AlN (wurtzite), B content 4.17% of cation sites, (0001) film, in-plane biaxial strain -3%, a single quasi-random Al$_{46}$B$_{2}$N$_{48}$ configuration by r²SCAN+rVV10 -> calculated density 3.446 g/cc, effective polar-mode frequency perpendicular to the c-axis 728 cm⁻¹, effective polar-mode frequency along the c-axis 664 cm⁻¹
GaN (wurtzite), Sc content 33.3% of cation sites, σ = 0, single SQS configuration, Ga$_{32}$Sc$_{16}$N$_{48}$ by r²SCAN+rVV10 -> calculated density 5.123 g/cc, effective polar-mode frequency perpendicular to the c-axis 540 cm⁻¹, effective polar-mode frequency along the c-axis 468 cm⁻¹